Computed values

crystal	symmetry	method	density ρ [g/cm³]	energy relative to the most stable decomposition products [meV per atom]	cohesive energy (E_coh) [eV/atom]	DOS at EF [per eV per atom]
Pd4SnAs	Pnma	r²SCAN	10.55	19	4.21	0.29
La5Rh3	No. 82	r²SCAN	7.31	-12	5.18	0.65